DFT results

1. intermetallic Sc3Rh4Ga (No. 166): r²SCAN ΔH_f -1.0 eV per atom
2. As2SeS2 (R-3m): HSE E_g (HSE06, freestanding monolayer) 1.45 eV
3. CoAlSi (P21/m): r²SCAN net magnetization 0.0 μB per atom
4. Ti4VSn2Si (titanium vanadium tin silicide) (No. 140): r2SCAN+rVV10 elongation of the Wulff polyhedron 1, Wulff shape flatness 1.01, percentage area of the main crystallographic form in the equilibrium habit 22 %, Wulff-shape surface energy Σγ_hkl A_hkl/ΣA_hkl 1.986 J/m², formation energy at a particle size of 5 nm -0.287 eV per atom, equilibrium morphology sphericity 0.98
5. In2Se2S (No. 109), carriers: electrons: HSE06 with spin-orbit coupling where it matters, over all directions m_e* 0.25 mₑ
6. intermetallic Fe2TaGa (No. 225): r²SCAN bulk modulus 160 GPa
7. spinel cobalt ferrite (No. 227): r2SCAN+U calculated smallest direct gap 1.78 eV
8. intermetallic NaLi2LaBi2 (No. 164): r2SCAN+rVV10 modulus of elasticity in shear 31 GPa, E 73 GPa